First-principles data

| Compound | Space group | Functional | Result |
|---|---|---|---|
| AlCoFe<sub>14</sub> | Cmmm, #65 | DFT (r2SCAN) | cell volume per atom 11.7 A^3/atom |
| rock-salt TiC | Fm-3m, #225 | DFT (r2SCAN) | 300 K resistivity of 8-nm-wide square nanowires from r2SCAN, corrected for spin-orbit interaction where applicable 31.8 μΩ cm; Drude momentum relaxation time of electrons at 300 K in r2SCAN, with any spin-orbit coupling correction included 28.7 fs; electrical resistivity due to phonon scattering at 77 K in the Ziman approximation, using r2SCAN with any correction for spin-orbit interaction 0.40 μΩ cm; unscreened free-carrier plasma energy (r2SCAN meta-GGA, any SOC correction included) 3.82 eV; phonon-limited TCR at 300 K (r2SCAN, including any SOC correction) 0.557 % per K; ratio of worst-direction to best-direction resistivity in r2SCAN, after any SOC correction 1.00 |
| InYN<sub>2</sub> | Pmma, #51 | PBEsol, with HSE06's band energies | acoustic phonon contribution to electron resistivity (to the nearest 5%) 0.00 %; electron transport relaxation time τ<sub>e</sub> 50 fs; electron mobility along the highest-mobility axis (full matrix elements) 480 cm²/Vs; magnitude of the Seebeck coefficient at an electron concentration of 10¹⁸ cm⁻³ in that model 260 μV/K; electron density-of-states effective mass (HSE06) 0.22 mₑ; electron weighted mobility μ<sub>w</sub> (mobility × DOS mass^(3/2)) 41 cm²/Vs |
| Ni<sub>3</sub>O<sub>4</sub> | Cmmm, #65 | r2SCAN+U | G 89 GPa; Young modulus 226 GPa |